{"formula": "gaseous CuCp(NH3)⁺", "case": "doublet, cation of: ammine(cyclopentadienyl)copper", "xc": "ωB97X-D3(BJ)", "shortest centre–ligand Cu–C bond distance [angstrom]": 2.182, "center-to-ligand d_max(Cu–C) [angstrom]": 2.271, "interatomic distance d(Cu-N) [angstrom]": 1.977, "Cp(centroid)–Cu–N [deg]": 164}
{"formula": "clean ruthenium (0001) surface", "case": "ordered monolayer of the alkyne C6H10 (R-C≡CH → RCC* + ½ H2, R = butyl), packing density 5.29 molecules/nm², 1 per supercell", "xc": "rev-vdW-DF2", "remark": "this kind of calculation missed its lab check; such changes were mostly too negative", "Φ_coated − Φ_uncoated [eV]": -1.54}
{"formula": "unsupported (100) nanosheet comprising 4 cationic layers of t-ZrO2 (P42/nmc)", "case": "indices in the a, b, c = 3.6, 3.6, 5.2 Å setting, adsorbate-free", "xc": "r2SCAN on r2SCAN+rVV10 geometries", "remark": "not checked against measurements", "E(parent bulk) − E(monoclinic P21/c bulk) [meV per cation]": 79.8}
{"formula": "layer of adsorbed N(CH3)2 on the Si-terminated IrSi(011) slab (axes labelled so that b < a < c)", "case": "supercell area of 1.57 nm²", "xc": "r2SCAN+rVV10//rev-vdW-DF2", "remark": "not checked against measurements", "E_f/adsorbate (mean) at 0.6 per nm², gas references CH4, NH3 and H2 [eV]": 0.83, "E_f/adsorbate (mean) at 1.3 per nm², gas references CH4, NH3 and H2 [eV]": 0.85, "E_f/adsorbate (mean) at 1.9 per nm², gas references CH4, NH3 and H2 [eV]": 0.84, "E_f/adsorbate (mean) at 2.5 per nm², gas references CH4, NH3 and H2 [eV]": 0.84, "E_f/adsorbate (mean) at 3.2 per nm², gas references CH4, NH3 and H2 [eV]": 0.85, "E_f/adsorbate (mean) at 3.8 per nm², gas references CH4, NH3 and H2 [eV]": 0.87}
{"formula": "single interstitial Mo atom in a-Nb2O5", "case": "charge q = +2, EF − E_VBM = Eg/2, mean of the per-cell minimum-energy sites", "xc": "r2SCAN+rVV10 on r2SCAN geometries", "remark": "not checked against measurements; a learned potential made the glass", "formation energy in the Mo-rich limit (bulk Mo reference) [eV]": -1.75, "solution energy relative to a free Mo atom [eV]": -7.74}
{"formula": "Ag at the Σ11 (113) symmetric tilt boundary about [1-10] in fcc Ir", "case": "substitutional at Ir site, 1.17 solute atoms/nm²", "xc": "DFT-r2SCAN", "minimum Ag-Ir distance [angstrom]": 2.77, "Q_Bader of solute Ag [e]": 0.21, "GB expansion along the plane normal, referenced to the clean GB [angstrom]": 0.02}
{"formula": "amorphous InGaZnO_x (In/Ga/Zn molar ratio 1/2/1)", "case": "In atom (neighbours O at 2.06, 2.07, 2.17 and 2.29 Å; H at 1.77 Å; nearest metal Ga at 3.07 Å; 1.77 Å from the defect) at an O vacancy holding two H (charge 0; as two H on metals; the missing O was bonded to 3 In; nearest metals In at 2.1 Å, In at 2.1 Å, In at 2.1 Å, Ga at 3.2 Å and Zn at 3.7 Å)", "xc": "LAK ΔSCF on r2SCAN geometries", "remark": "not checked against measurements; a learned potential made the glass", "indium 3d core-level binding energy minus its mean value in the film without defects [eV]": 0.12}
{"formula": "gas-phase reaction SnH3(OiPr) → SnH2 + iPrOH", "xc": "ωB97M-V//PBE0-D3(BJ)", "remark": "not checked against measurements", "single-step enthalpy barrier at 298 K [kJ mol⁻¹]": 198.1, "single-step barrier height in Gibbs free energy at 298 K and 1 bar [kJ mol⁻¹]": 199, "single-step barrier height in Gibbs free energy at 500 K and 1 bar [kJ mol⁻¹]": 199, "single-step barrier height in Gibbs free energy at 700 K and 1 bar [kJ mol⁻¹]": 199}
{"formula": "O(2×1)/Mo(110) with threefold-hollow adsorption at θ_O = 0.5", "case": "F atom (in F4Mo; bonded to Mo; one of 3 alike) of reacted MoF6 (split into F4Mo (on Mo and O) and 2 × F (on Mo)), areal coverage of 0.89 per square nanometer", "xc": "r2SCAN ΔSCF on r2SCAN+rVV10 geometries", "remark": "its lab check passed, but had no case like this; other products may be lower", "F 1s binding energy (referenced to the Fermi level, calibrated to one measured line) [eV]": 683.71}
{"formula": "the gas-phase reaction AsH2(OH) → AsH2 + OH", "xc": "r2SCAN-D4//PBE0-D3(BJ)", "remark": "not checked against measurements", "DH_298 (bond dissociation enthalpy) [kJ mol⁻¹]": 309.1}
{"formula": "CoSi", "sg": "P213", "case": "isolated 1.75 nm thick (100) slab, 32-atomic-layer slab, Co/Si termination on both sides, each cleaved 1.32 Å above the next Co/Si layer, in-plane current along the more conductive <100> direction at 300 K", "xc": "PBEsol on rescaled r2SCAN geometries", "remark": "not checked against measurements; functionals differ widely on its moments", "conductance per unit width in the ballistic limit [G₀/nm]": 4.62, "ballistic electrical conductance divided by cross-section area [×10¹⁵ S/m²]": 0.204, "per-area ballistic conductance ratio (G/A)/(G/A)_bulk": 2.70, "fraction of bulk conductivity at the same constant scattering time": 2.03, "G↑/(G↑ + G↓) in the ballistic limit (↑ = majority spin) [%]": 46}
{"formula": "pristine W(110)", "case": "reaction Zr(NMe2)4 → Zr(NMe2)3* + NMe2* (Zr(NMe2)4 = tetrakis(dimethylamido)zirconium), surface cell area 1.13 nm²", "xc": "optB88-vdW//r2SCAN+rVV10", "remark": "r2SCAN+rVV10 missed its lab check on barriers; a higher saddle may lie on the way; crowded by its periodic images", "activation energy from the adsorbed state [eV]": 0.39, "saddle-point energy relative to the isolated reactants [eV]": -3.12}